Formula; System; Method; Remark; Product complex (PC) electronic energy relative to infinitely separated reactants [kJ mol⁻¹]
OH⁻-mediated Ge–Si bond scission in the SiGe model cluster Ge(OH)3-SiH3 in water; 3 further explicit waters, etchant at 1 mol/L, associative path; ωB97M-V/SMD//B3LYP-D4; this method missed its lab check; -81.1
OH⁻-mediated Si–Sn bond scission in the SiGeSn model cluster Si(OH)3-SnH3 in water; 3 further explicit waters, etchant at 1 mol/L, associative path; ωB97M-V/SMD//B3LYP-D4; this method missed its lab check; -167.3
H3PO4-facilitated water attack on cluster-modeled SiO2 (Si(OH)2F-OSi(OH)3) with Si-O bond rupture in an aqueous medium; 3 further explicit waters, etchant at 1 mol/L, associative path; ωB97M-V/SMD//B3LYP-D4; this method missed its lab check; -54.9
HF-mediated Si–O bond cleavage of Si(OH)3-OH in water; 2 further explicit waters, etchant at 1 mol/L, associative path; ωB97M-V/SMD//B3LYP-D4; this method missed its lab check; -63.0
aqueous oxidation of the Si-Si bond of SiF-Si across the dimer of a nine-atom cage cut from Si(100) and capped with H (a cluster model of silicon) by HO2⁻; 3 further explicit waters, etchant at 1 mol/L, multistep oxidation; ωB97M-V/SMD//B3LYP-D4; this method missed its lab check; -589.3
H3PO4-mediated Si–N bond breaking with H3O⁺ participation in the Si(NH2)3-N(SiH3)2 cluster model of SiN_x in aqueous media; 3 further explicit waters, etchant at 1 mol/L, its parts already together, associative path; ωB97M-V/SMD//B3LYP-D4; this method missed its lab check; -200.6
aqueous cleavage of the Si-O bond of Si(OSi(OH)3)F2-OSi(OH)3 (a cluster model of SiO2) by water; 3 further explicit waters, in pure water, associative path; ωB97M-V/SMD//B3LYP-D4; this method missed its lab check; -42.8
the aqueous cleavage of the Si-O bond of SiH2(OH)-OSiH3 (a cluster model of hydrogen silsesquioxane) by HF; 3 further explicit waters, etchant at 1 mol/L, associative path; ωB97M-V/SMD//B3LYP-D4; this method missed its lab check; -35.1
the aqueous cleavage of the Si-N bond of SiH(OH)2-NHSiH3 (a cluster model of silicon nitride) by OH⁻; 3 further explicit waters, etchant at 1 mol/L, associative path; ωB97M-V/SMD//B3LYP-D4; this method missed its lab check; -108.6
water attack on cluster-modeled SiGe (SiH2F-GeH3) with Si-Ge bond rupture in aqueous solution; 3 further explicit waters, in pure water, associative path; ωB97M-V/SMD//B3LYP-D4; this method missed its lab check; -110.1
HF2⁻-mediated Si–Ge bond scission in the SiGe model cluster Si(GeH3)(OH)2-GeH3 in water; no further explicit waters, etchant at 1 mol/L, associative path; ωB97M-V/SMD//B3LYP-D4; "this method missed its lab check; with so few waters the separated reactants lie too high, so the etchant seems too reactive"; -122.1
aqueous cleavage of the B-O bond of B(OH)2-OH by H2O2 (keeping its O-O bond); 3 further explicit waters, etchant at 1 mol/L, associative path; ωB97M-V/SMD//B3LYP-D4; this method missed its lab check; -20.6
aqueous-phase Si-O bond-breaking reaction between the HF2⁻ anion and Si(OH)3-OH; 3 further explicit waters, etchant at 1 mol/L, associative path; ωB97M-V/SMD//B3LYP-D4; this method missed its lab check; -72.1
HF2⁻-mediated Si–O bond scission in the SiO2 model cluster Si(OSiH3)3-OH in water; 3 further explicit waters, etchant at 1 mol/L, associative path; ωB97M-V/SMD//B3LYP-D4; this method missed its lab check; -88.2
Si-N bond breaking by H2O (H2SO4-assisted, aqueous, Si3N4 cluster model Si(OH)3-NH2); 3 further explicit waters, etchant at 1 mol/L, its parts already together, associative path; ωB97M-V/SMD//B3LYP-D4; this method missed its lab check; -152.0
Si-N cleavage reaction in silicon nitride wet etching by aqueous H2F3⁻ (model cluster Si(NH2)2F-NHSiH3); 3 further explicit waters, etchant at 1 mol/L, associative path; ωB97M-V/SMD//B3LYP-D4; this method missed its lab check; -159.0